First-principles data

DFT (PBEsol) gives Zr₅RuFe₄ (110) (P4/mmm) (thickness t = 6.7 Å) an electronic DOS in a window of about ±0.2 eV centered on the Fermi energy of 1.250 states/eV per atom, a spin polarization near the Fermi level of -42.14 % and a highest spin magnetic moment among all atomic sites of 1.365 μ_B.

r2SCAN+rVV10 predicts that Ta₂CN (110) (Cmc2₁) (thickness t = 8.2 Å) has an electronic DOS in a window of about ±0.2 eV centered on the Fermi energy of 0.360 states/eV per atom.

HSE12s+SOC gives PdZrSb₂ (P4/nmm) an electronic DOS in a window of about ±0.2 eV centered on the Fermi energy of 0.286 states/eV per atom.

DFT-LDA gives ThPt₂ (001) (I4/mmm) (thickness t = 14.3 Å) an electronic DOS in a window of about ±0.2 eV centered on the Fermi energy of 0.338 states/eV per atom.

mBEEF predicts that LaPtPdGa₂ (P4/nmm) has an electronic DOS in a window of about ±0.2 eV centered on the Fermi energy of 0.649 states/eV per atom.

BEEF-vdW predicts that Ru₂PtAg (112̄0) (R3m) (thickness t = 5.4 Å) has an electronic DOS in a window of about ±0.2 eV centered on the Fermi energy of 1.244 states/eV per atom.

r2SCAN+SOC gives the (100) surface of Hf2Zr2Nb3N7 (C2/m) (9.9 Å film) (remark: doubtful) an electronic DOS in a window of about ±0.2 eV centered on the Fermi energy of 0.448 states/eV per atom.

HSE06 hybrid DFT gives WZnAl₂ (100) (I4̄m2) (thickness t = 3.7 Å) an electronic DOS in a window of about ±0.2 eV centered on the Fermi energy of 0.365 states/eV per atom.

r2SCAN+SOC predicts that TiPdAu (110) (I4mm) (thickness t = 9.4 Å) has an electronic DOS in a window of about ±0.2 eV centered on the Fermi energy of 0.656 states/eV per atom.

HSE06 hybrid DFT gives BaScIrO₆ (112̄0) (P312) (thickness t = 8.0 Å) an electronic DOS in a window of about ±0.2 eV centered on the Fermi energy of 0.176 states/eV per atom, a spin polarization near the Fermi level of 100 % and a highest spin magnetic moment among all atomic sites of 1.343 μ_B.

r2SCAN meta-GGA gives the (001) surface of TaNb4 (I4/m) (8.2 Å film) an electronic DOS in a window of about ±0.2 eV centered on the Fermi energy of 0.890 states/eV per atom.

DFT-LDA gives a sheet of ordered ZrSe₀.₅Te₁.₅ (P3̄m1) (1-layer) an electronic DOS in a window of about ±0.2 eV centered on the Fermi energy of 0.201 states/eV per atom.

TASK predicts that NbAu₂ (101̄0) (P6/mmm) (thickness t = 4.0 Å) has an electronic DOS in a window of about ±0.2 eV centered on the Fermi energy of 1.232 states/eV per atom.

DFT (PBEsol) gives CaCu₂Al (R3m) an electronic DOS in a window of about ±0.2 eV centered on the Fermi energy of 0.499 states/eV per atom, a mean Fermi velocity ⟨vF⟩ of 5.968 10⁵ m/s, a Hill-averaged shear modulus GH of 23.36 GPa, a Hill Young's modulus EH of 61.92 GPa, an elastic stiffness constant C11 of 145.2 GPa and an elastic stiffness constant C12 of 53.08 GPa.

r2SCAN+SOC predicts that Mg₅Pt₃ (101) (I4/mcm) (thickness t = 11.7 Å) (remark: doubtful) has an electronic DOS in a window of about ±0.2 eV centered on the Fermi energy of 0.401 states/eV per atom.

r2SCAN+rVV10 predicts that Mn3P (Cmcm) (remark: not the ground state) has an electronic DOS in a window of about ±0.2 eV centered on the Fermi energy of 0.625 states/eV per atom, a spin polarization near the Fermi level of -12.52 % and a highest spin magnetic moment among all atomic sites of 3.590 μ_B.